Formula & Symmetry & Method & Result & lab value \\
\hline
orthorhombic Ba2Ir3 & Cmce & DFT (r2SCAN) & modulus of elasticity in shear 27.8 GPa; modulus of elasticity 74.5 GPa; Poisson ratio (ν) 0.34; ρ_calc 11.4 g/cm3; B 72.6 GPa; universal anisotropy index A^U 0.42 & - \\
trigonal MgPtPuO6 & P-31c & r2SCAN shifted to the HSE06 gap & calculated absorption threshold measured from the band-gap energy 0.03 eV; photon energy hν at the 10 per micron onset of direct absorption 2.36 eV; linear absorption coefficient (direct transitions, 589 nm) 0.00 per μm; ideal solar cell efficiency for a 0.5 μm thick absorber with direct absorption only 12.7 % & - \\
B8 MgTe & - & r2SCAN+rVV10 & m_e* (DOS) 0.48 m0; effective conduction band density of states (300 K) 8.2e+18 per cm³; energy separation to the next conduction band 4.47 eV; hole mass 0.54 m0; density-of-states mass m_d* for holes 0.95 m0; hole effective density of states (Nv) at 300 K 2.3e+19 per cm³ & - \\
triclinic Ba5In5O12 & P-1 & DFT (r2SCAN) & stiffness coefficient c45 -1.4 GPa; stiffness coefficient c46 -0.5 GPa; stiffness coefficient c56 9.9 GPa & - \\
Rb2Mn(SO4)2·6H2O & P21/c & r2SCAN+U & mean Rb Bader volume 27.3 Å³; mean Mn Bader volume 10.3 Å³; mean H Bader volume 1.7 Å³; mean S Bader volume 3.6 Å³; mean O Bader volume 18.0 Å³ & - \\
anatase-type SnO2 & I41/amd & r2SCAN shifted to the HSE06 gap & n_⊥c (λ = 589 nm) 1.88; refractive index n in the crystallographic c direction at λ = 589 nm 1.92 & SnO2 (cassiterite, P42/mnm): refractive index = 2 (at 589 nm, in the basal plane, average of the mineral's range), refractive index = 2.093 (single crystal, at 589 nm, along c) \\
BaSrNiF6 & P-31c & r2SCAN+U & absolute value of eQV_zz/h at the strontium nucleus 54.6 MHz; max. NQR freq. (Sr) 9.10 MHz; electric field gradient (EFG) V_zz at nickel nuclei 0.034 ×10²¹ V/m²; η_Q(Ni) 0.00; absolute value of eQV_zz/h at the nickel nucleus 0.133 MHz; max. NQR freq. (Ni) 0.066 MHz & - \\
orthorhombic MgIrIn2 & Cmcm & DFT (r2SCAN) & ε_1 at 633 nm -2.9; dielectric loss factor ε″ at 633 nm wavelength 14 & - \\